BiCaO6SrY (P-1) (wavelength: 589) was studied in HSE06 with independent particles, where its optical absorption coefficient at 589 nm (HSE06 bands) equals 0 per μm, its electronic contribution to the relative permittivity from HSE06 bands at the independent-particle level equals 3.76 and its HSE06 Abbe number equals 25.8.
GeO5SnSr (C2/c) (wavelength: 589) was studied in HSE06 with independent particles, where its optical absorption coefficient at 589 nm (HSE06 bands) equals 0 per μm, its electronic contribution to the relative permittivity from HSE06 bands at the independent-particle level equals 3.14 and its HSE06 Abbe number equals 46.1.
Within HSE06 with independent particles, O3Sn2 (R-3) (wavelength: 589) is found to have an optical absorption coefficient at 589 nm (HSE06 bands) of 0 per μm, an electronic contribution to the relative permittivity from HSE06 bands at the independent-particle level of 3.61 and a HSE06 Abbe number of 16.8.
Within HSE06 with independent particles, CaN6 (Fddd) (wavelength: 589) is found to have an optical absorption coefficient at 589 nm (HSE06 bands) of 0 per μm, an electronic contribution to the relative permittivity from HSE06 bands at the independent-particle level of 3.49 and a HSE06 Abbe number of 26.2.